Computed values

DFT-PBEsol run on hydroxylated (101) face of α-cristobalite SiO2 with 4.9 OH nm⁻² present as single silanols, band of the O-H stretch of weakly hydrogen-bonded OH bonded to Si (the lower in wavenumber of 2 such; one mode per cell) at the reacting site before the step O-SiMe3* + HfCl4 → O-HfCl3* + SiMe3Cl (earlier: SiMe3(NMe2) binds at O-H and loses NMe2 as HNMe2), supercell cross-section 1.6 nm² finished: mean bond length ⟨r⟩ of the stretching bonds = 0.984 Å